Calculated properties

HSE06 + transition-state theory with a kT/h prefactor run on Si dangling bond back-bonded to two Si and one O near the SiO2/Si(001) interface, 1.2 Å into the Si from interface 1, total charge 0, reaction: Si-H + NH3 → Si-NH2 + H2 (remark: one path at one site in one model; not checked against measurements) finished: log10 of the zero-point-corrected forward rate per second (at 125 °C) = 4.4, log10 of the zero-point-corrected forward rate per second (at 400 °C) = 8.1, log10 of the zero-point-corrected reverse rate per second (at 125 °C) = 1.8, log10 of the zero-point-corrected reverse rate per second (at 400 °C) = 6.6
HSE06 + transition-state theory with a kT/h prefactor run on Ge dangling bond back-bonded to two Ge and one O near the Al2O3/Ge(001) interface, 0.3 Å into the Ge from interface 2, the lower (001) face of Ge against Al2O3, total charge 0, reaction: Ge-H → H in one of that atom's back bonds (remark: one path at one site in one model; the bonds that change differ from those named; not checked against measurements) finished: log10 of the zero-point-corrected forward rate per second (at 125 °C) = 0.1, log10 of the zero-point-corrected forward rate per second (at 400 °C) = 5.5
HISS + transition-state theory with a kT/h prefactor run on near-interfacial V_O in a stack of nitrided SiO2 on the polar basal planes of 4H-SiC, 0.4 Å into the amorphous SiO2 from interface 1, the Si face, (0001), of 4H-SiC against nitrided SiO2, total charge 0, reaction: Si-Si + HF → Si-F + H-Si (remark: one path at one site in one model; may include a change elsewhere in the stack; not checked against measurements) finished: log10 of the zero-point-corrected forward rate per second (at 125 °C) = 0.0, log10 of the zero-point-corrected forward rate per second (at 400 °C) = 5.5, log10 of the zero-point-corrected reverse rate per second (at 125 °C) = -20.0, log10 of the zero-point-corrected reverse rate per second (at 400 °C) = -6.3
r2SCAN+rVV10 + transition-state theory with a kT/h prefactor run on Si dangling bond back-bonded to two O and one Ge near the SiO2/Ge(001) interface, 1.1 Å into the amorphous SiO2 from interface 2, total charge 0, reaction: Si• + HCl → Si-Cl + H (remark: one path at one site in one model; not checked against measurements) finished: log10 of the zero-point-corrected forward rate per second (at 125 °C) = 9.0, log10 of the zero-point-corrected forward rate per second (at 400 °C) = 10.8